First-principles data

Au4Ag2Li3 (C2/m) (on the lattice of Au4Cu2Li3) was studied in DFT-HSE06, where its computed VBM–CBM gap equals 0.00 eV.

CdB2O4 (I4/m) (-1.2% uniaxial strain along [001]) was studied in evGW@r2SCAN, where its computed VBM–CBM gap equals 5.65 eV.

VMo$_2$Si$_3$C$_6$ (P3m1) was studied in DFT (LDA), where its computed VBM–CBM gap equals 0.00 eV.

Within PBEsol+DMFT, Sc$_2$Ti$_2$MoAl$_3$ (I$\bar{4}$m2) is found to have a computed VBM–CBM gap of 0.00 eV.

ZnBi$_2$O$_6$ (C2/m) was studied in rSCAN, where its computed VBM–CBM gap equals 0.00 eV. In experiments on ZnBi2O6 (P42/mnm), the optical gap is 1.7 eV (diffuse reflectance).

Within PBEsol+DMFT, MoS$_2$ (P$\bar{6}$m2) (under biaxial strain of +1.5% in the (0001) plane) is found to have a computed VBM–CBM gap of 0.85 eV.

Within r2SCAN+D3(BJ), C11H7N (P21) (at 3 GPa) is found to have a computed VBM–CBM gap of 2.47 eV.

Within DFT (LDA), a sheet of WMoO6 (+0.8% biaxial strain in its plane) is found to have a computed VBM–CBM gap of 1.43 eV.

Within LC-ωPBE, FrAgCu2S2 (C2/c) (C2/c order) is found to have a computed VBM–CBM gap of 7.27 eV.

Within DFT-r2SCAN, Sn$_4$SO$_7$ (R3) is found to have a computed VBM–CBM gap of 0.70 eV.

keatite (SiO2) (P43212) was studied in DFT-HSE06, where its computed VBM–CBM gap equals 7.50 eV. When SiO2 (amorphous, fused silica) is measured, the band gap is 9.0 eV (298 K).

Within rVV10, NiTa2Br12 (P-1) is found to have a computed VBM–CBM gap of 0.83 eV.

Within DFT-HSE06, YMn3Ga9 (C2/m) is found to have a computed VBM–CBM gap of 0.00 eV.

Within DFT-HSE06, ordered PbS$_{0.5}$Te$_{0.5}$ (R3m) (under biaxial strain of +1% in the (0001) plane) is found to have a computed VBM–CBM gap of 1.01 eV.

Sc$_2$Ga$_4$AlInO$_{12}$ (C2) (+2% [100] uniaxial strain) was studied in DFT-HSE06, where its computed VBM–CBM gap equals 4.47 eV.

Within DFT-HSE06, C$_4$H$_{10}$Cl$_2$N$_6$O$_4$Zn (P2$_1$/c) (pressure: 4 GPa) is found to have a computed VBM–CBM gap of 6.04 eV.

Within DFT-HSE06, BaSrCaFeS$_6$ (P4$_2$/mmc) is found to have a computed VBM–CBM gap of 0.00 eV.

Within DFT-HSE06, Ni$_4$Cu$_3$ (I4/mmm) (under biaxial strain of -1.5% in the (001) plane) is found to have a computed VBM–CBM gap of 0.00 eV.

Within DFT-r2SCAN, Cu$_6$ZnO$_8$ (Fm$\bar{3}$m) (-0.5% [111] uniaxial strain) is found to have a computed VBM–CBM gap of 0.00 eV.

Within r2SCAN+D3(BJ), TiOCl (Pmmn) (-2.25% [010] uniaxial strain) is found to have a computed VBM–CBM gap of 0.00 eV. When unstrained TiOCl (Pmmn) is measured, the band gap is 1.8 eV (bulk).

GaAl$_4$BAs$_6$ (P3m1) was studied in DFT-PBEsol, where its computed VBM–CBM gap equals 0.19 eV.

Within AM05, HfZrO2Se2 (Pmm2) (at 8 GPa) is found to have a computed VBM–CBM gap of 0.66 eV.

Within DFT-r2SCAN, YWF6 (Fm-3m) (-0.5% biaxial strain in the (001) plane) is found to have a computed VBM–CBM gap of 0.00 eV.

Within DFT-HSE06, SnPtS3Te (P3m1) (-0.8% uniaxial strain along [11-20]) is found to have a computed VBM–CBM gap of 0.00 eV.